| crystal | theory | remark | result |
|---|---|---|---|
| hexagonal C(0001) grown on Ru(0001) | r2SCAN+rVV10 | - | work of separation 0.530 J/m²; shortest distance across 3.32 Å; contact potential -1.13 eV |
| MgTiO$_{3}$(01$\bar{1}$2) grown on SnSb$_{2}$Te$_{4}$(0001), lattice match 2 | r2SCAN+rVV10 | - | work of separation 0.372 J/m²; shortest distance across 3.06 Å; interface dipole 0.0936 eV |
| ZrSi$_{2}$(010) grown on Au(100), lattice match 4 | r2SCAN+rVV10 | - | work of separation 2.91 J/m²; shortest distance across 2.55 Å; contact potential -0.865 eV |
| ScGe$_{2}$(010) grown on bcc W(110) | r2SCAN+rVV10 | - | work of separation 4.63 J/m²; shortest distance across 2.64 Å; contact potential 0.0813 eV |
| Pnma LaYO3(100) on Pm-3m BaSnO3(110) | r2SCAN+rVV10 | - | work of separation 2.80 J/m²; shortest distance across 2.08 Å; interface dipole -0.706 eV |
| I41/amd In2S3(001) on Fd-3m Si(100) | r2SCAN+rVV10 | - | work of separation 1.30 J/m²; shortest distance across 2.15 Å; interface dipole -0.180 eV |
| P2/c GdTaO4(001) on F-43m GaP(110) | r2SCAN+rVV10 | - | work of separation 0.741 J/m²; shortest distance across 1.92 Å; interface dipole -0.661 eV |
| P42/mnm ZnF2(100) on Pnma CaSnO3(100), fit 2 | r2SCAN+rVV10 | - | work of separation 1.93 J/m²; shortest distance across 1.86 Å; interface dipole 0.359 eV |
| PbS(100) grown on As$_{2}$Te$_{3}$(100) | r2SCAN+rVV10 | - | work of separation 0.289 J/m²; shortest distance across 3.23 Å; interface dipole -0.238 eV |
| Al$_{4}$CO$_{4}$(110) grown on Ag$_{2}$SO$_{4}$(001), lattice match 2 | r2SCAN+rVV10 | - | work of separation 1.27 J/m²; shortest distance across 1.87 Å; interface dipole 0.381 eV |
| R-3 NaBiO3(0001) on P63/mmc GaS(0001) | r2SCAN+rVV10 | - | work of separation 0.231 J/m²; shortest distance across 2.82 Å; interface dipole -0.456 eV |
| Gd$_{2}$BiO$_{2}$(001) grown on ScAl$_{3}$(100), lattice match 2 | r2SCAN+rVV10 | - | work of separation 2.29 J/m²; shortest distance across 3.08 Å; contact potential -0.356 eV |
| Ca$_{2}$V$_{2}$O$_{7}$(001) grown on CuInSe$_{2}$(110) | r2SCAN+rVV10 | - | work of separation 0.420 J/m²; shortest distance across 2.06 Å; interface dipole -1.10 eV |
| ZnTe(110) grown on Cu$_{2}$O(110), lattice match 2 | r2SCAN+rVV10 | - | work of separation 0.788 J/m²; shortest distance across 1.95 Å; interface dipole -0.0306 eV |
| Zn(0001) grown on Cd(0001) | r2SCAN+rVV10 | - | work of separation 0.832 J/m²; shortest distance across 2.97 Å; contact potential 0.419 eV |
| bilayer Ni2SbSe2 | r2SCAN+rVV10 | this method failed a lab check: work of separation | work of separation 0.500 J/m² |